Formula & Space group & Method & Remark & Result \\
\hline
Y$_{2}$Rh$_{3}$Ir intermetallic & R$\bar{3}$m & r2SCAN & - & elastic tensor component C$_{11}$ 282 GPa; elastic tensor component C$_{12}$ 125 GPa; elastic tensor component C$_{13}$ 122 GPa; elastic tensor component C$_{33}$ 304 GPa; elastic tensor component C$_{44}$ 66.4 GPa; elastic tensor component C$_{14}$ 17.1 GPa \\
Hf$_{3}$Ru$_{2}$Zn intermetallic & P4/mmm & r2SCAN & - & elastic tensor component C$_{11}$ 333 GPa; elastic tensor component C$_{12}$ 100 GPa; elastic tensor component C$_{13}$ 115 GPa; elastic tensor component C$_{33}$ 251 GPa; elastic tensor component C$_{44}$ 89.0 GPa; elastic tensor component C$_{66}$ 89.0 GPa \\
La$_{2}$NiZn intermetallic & P2$_{1}$/m & r2SCAN & - & elastic tensor component C$_{44}$ 9.8 GPa; elastic tensor component C$_{55}$ 7.9 GPa; elastic tensor component C$_{66}$ 16.7 GPa; elastic tensor component C$_{15}$ 0.2 GPa; elastic tensor component C$_{25}$ -1.3 GPa; elastic tensor component C$_{35}$ -7.2 GPa \\
PrMgRh intermetallic & Pnma & r2SCAN & - & elastic tensor component C$_{11}$ 117 GPa; elastic tensor component C$_{12}$ 65.7 GPa; elastic tensor component C$_{13}$ 47.9 GPa; elastic tensor component C$_{22}$ 105 GPa; elastic tensor component C$_{23}$ 68.1 GPa; elastic tensor component C$_{33}$ 109 GPa \\
Ca$_{2}$Au$_{2}$ZnIn$_{3}$ intermetallic & Cm & r2SCAN & - & elastic tensor component C$_{46}$ -0.7 GPa \\
YbZn$_{2}$ intermetallic & Imma & r2SCAN & - & elastic tensor component C$_{11}$ 131 GPa; elastic tensor component C$_{12}$ 22.6 GPa; elastic tensor component C$_{13}$ 45.4 GPa; elastic tensor component C$_{22}$ 103 GPa; elastic tensor component C$_{23}$ 41.2 GPa; elastic tensor component C$_{33}$ 89.7 GPa \\
Y$_{5}$SbTe$_{4}$ & I4/mmm & r2SCAN+rVV10 & - & elastic tensor component C$_{11}$ 106 GPa; elastic tensor component C$_{12}$ 62.9 GPa; elastic tensor component C$_{13}$ 46.4 GPa; elastic tensor component C$_{33}$ 76.2 GPa; elastic tensor component C$_{44}$ 18.5 GPa; elastic tensor component C$_{66}$ 80.5 GPa \\
C$_{14}$H$_{14}$CuN$_{8}$O$_{12}$ & P$\bar{1}$ & r2SCAN+rVV10 & - & elastic tensor component C$_{45}$ -3.8 GPa; elastic tensor component C$_{46}$ 3.7 GPa; elastic tensor component C$_{56}$ 0.0 GPa \\
Tb$_{2}$PtAl$_{6}$Si$_{4}$ (terbium platinum aluminum silicide) & R$\bar{3}$m & r2SCAN & - & elastic tensor component C$_{11}$ 173 GPa; elastic tensor component C$_{12}$ 62.4 GPa; elastic tensor component C$_{13}$ 52.2 GPa; elastic tensor component C$_{33}$ 159 GPa; elastic tensor component C$_{44}$ 55.5 GPa; elastic tensor component C$_{14}$ 12.9 GPa \\
Sc$_{3}$MgNi$_{8}$ intermetallic & R3m & r2SCAN & - & elastic tensor component C$_{11}$ 251 GPa; elastic tensor component C$_{12}$ 110 GPa; elastic tensor component C$_{13}$ 97.2 GPa; elastic tensor component C$_{33}$ 262 GPa; elastic tensor component C$_{44}$ 59.9 GPa; elastic tensor component C$_{14}$ -16.3 GPa \\
Sr$_{5}$(AsO$_{4}$)$_{3}$F & P6$_{3}$/m & r2SCAN & - & elastic tensor component C$_{11}$ 121 GPa; elastic tensor component C$_{12}$ 45.7 GPa; elastic tensor component C$_{13}$ 51.1 GPa; elastic tensor component C$_{33}$ 151 GPa; elastic tensor component C$_{44}$ 30.8 GPa \\
La$_{3}$AgAl$_{3}$Ge$_{2}$ (lanthanum silver aluminum germanide) & P$\bar{6}$2m & r2SCAN & - & elastic tensor component C$_{11}$ 80.8 GPa; elastic tensor component C$_{12}$ 67.1 GPa; elastic tensor component C$_{13}$ 52.8 GPa; elastic tensor component C$_{33}$ 144 GPa; elastic tensor component C$_{44}$ 66.4 GPa \\
V$_{3}$InSb$_{5}$ (vanadium indium antimonide) & P6/mmm & r2SCAN+rVV10 & elastically unstable & elastic tensor component C$_{11}$ 122 GPa; elastic tensor component C$_{12}$ 63.0 GPa; elastic tensor component C$_{13}$ 9.2 GPa; elastic tensor component C$_{33}$ 54.9 GPa; elastic tensor component C$_{44}$ -9.5 GPa \\
TiRhIrPt intermetallic & Pmmm & r2SCAN & - & elastic tensor component C$_{11}$ 442 GPa; elastic tensor component C$_{12}$ 208 GPa; elastic tensor component C$_{13}$ 200 GPa; elastic tensor component C$_{22}$ 446 GPa; elastic tensor component C$_{23}$ 183 GPa; elastic tensor component C$_{33}$ 461 GPa \\
Mn$_{4}$GaSiC$_{2}$ & P$\bar{6}$m2 & r2SCAN & - & elastic tensor component C$_{11}$ 284 GPa; elastic tensor component C$_{12}$ 128 GPa; elastic tensor component C$_{13}$ 111 GPa; elastic tensor component C$_{33}$ 320 GPa; elastic tensor component C$_{44}$ 85.5 GPa \\
CsH$_{5}$I$_{2}$O$_{6}$F$_{4}$ & P2$_{1}$/c & r2SCAN & - & elastic tensor component C$_{46}$ 0.2 GPa \\
skippenite (Bi$_{2}$TeSe$_{2}$) & R$\bar{3}$m & r2SCAN+rVV10 & - & elastic tensor component C$_{11}$ 78.5 GPa; elastic tensor component C$_{12}$ 24.2 GPa; elastic tensor component C$_{13}$ 19.9 GPa; elastic tensor component C$_{33}$ 34.8 GPa; elastic tensor component C$_{44}$ 20.5 GPa; elastic tensor component C$_{14}$ -10.5 GPa \\
Ca$_{2}$VN$_{3}$ (calcium vanadium nitride) & Cmc2$_{1}$ & r2SCAN & - & elastic tensor component C$_{44}$ 71.2 GPa; elastic tensor component C$_{55}$ 64.0 GPa; elastic tensor component C$_{66}$ 25.2 GPa \\
Ni2IrZn8 & C2/m & r2SCAN & - & elastic tensor component C$_{11}$ 201 GPa; elastic tensor component C$_{12}$ 125 GPa; elastic tensor component C$_{13}$ 70.5 GPa; elastic tensor component C$_{22}$ 192 GPa; elastic tensor component C$_{23}$ 108 GPa; elastic tensor component C$_{33}$ 260 GPa \\
CaRh$_{6}$Si$_{4}$ (calcium rhodium silicide) & P$\bar{6}$m2 & r2SCAN & - & elastic tensor component C$_{11}$ 322 GPa; elastic tensor component C$_{12}$ 132 GPa; elastic tensor component C$_{13}$ 164 GPa; elastic tensor component C$_{33}$ 297 GPa; elastic tensor component C$_{44}$ 109 GPa \\
Mn$_{2}$Fe$_{3}$Ga$_{3}$ intermetallic & Pmmm & r2SCAN & - & elastic tensor component C$_{11}$ 159 GPa; elastic tensor component C$_{12}$ 115 GPa; elastic tensor component C$_{13}$ 66.5 GPa; elastic tensor component C$_{22}$ 146 GPa; elastic tensor component C$_{23}$ 94.6 GPa; elastic tensor component C$_{33}$ 173 GPa \\
Rh$_{4}$Pt intermetallic & Immm & r2SCAN & - & elastic tensor component C$_{44}$ 179 GPa; elastic tensor component C$_{55}$ 114 GPa; elastic tensor component C$_{66}$ 178 GPa \\
Ba$_{3}$Au$_{4}$Sb$_{2}$ (barium gold antimonide) & C2/m & r2SCAN+rVV10 & - & elastic tensor component C$_{44}$ 24.8 GPa; elastic tensor component C$_{55}$ 28.6 GPa; elastic tensor component C$_{66}$ 22.0 GPa; elastic tensor component C$_{15}$ -9.2 GPa; elastic tensor component C$_{25}$ -13.7 GPa; elastic tensor component C$_{35}$ -10.2 GPa \\
ScCrF6 & Fm-3m & r2SCAN+U & - & elastic tensor component C$_{11}$ 285 GPa; elastic tensor component C$_{12}$ 21.6 GPa; elastic tensor component C$_{44}$ 23.4 GPa \\